Task: estimate the DD-PBE0 on r2SCAN geometries result for an extra Ir atom in amorphous GeSe (mean over cells' lowest sites) (remark: not checked against measurements; a learned potential made the glass).
Answer: (3+/1+) level relative to the valence band maximum 0.25 eV and (1+/1-) level relative to the valence band maximum 0.73 eV

Q: What does HSE give for a Be atom occupying a Si lattice site complexed with a Ti atom occupying a Si lattice site in 4H-SiC (in its lowest form at each charge) (remark: not checked against measurements)?
A: The (1-/2-) level relative to the valence band maximum is 1.08 eV, the pressure derivative of the (-1/-2) level position above the valence-band maximum is -3 meV/GPa and the pressure coefficient of the (-1/-2) transition level relative to the conduction band, as depth below the CBM is 5 meV/GPa.

Task: estimate the HSE result for Au on Si's site next to interstitial Fe in diamond cubic Si (Fd-3m) (in its lowest form at each charge) (remark: the spin is unsure).
Answer: (0/1-) level relative to the valence band maximum 0.81 eV, pressure derivative of the (0/-1) level position above the valence-band maximum 6 meV/GPa and pressure coefficient of the (0/-1) transition level relative to the conduction band, as depth below the CBM -24 meV/GPa

Q: What does DD-r2SCAN give for a Hg atom occupying a Ti lattice site in rutile (TiO2) (net spin 1 μB at charge +1 and 0 μB at charge 0) (remark: one charge is never the lowest (negative U); depends on the cell's size)?
A: The (1+/0) level relative to the valence band maximum is 0.93 eV and the (1+/0) level's depth below the conduction band minimum is 2.55 eV.